Simulation summary

compound, space group, case, functional, result
InGaZnO4, #10, Ga and Zn ordered in rows, DFT (r2SCAN), "top of the phonon bands (168-site supercell, without LO-TO splitting) 697 cm-1"
alpha-Al2O3, -, -, DFT (r2SCAN), "top of the phonon bands (190-site supercell, without LO-TO splitting) 877 cm-1"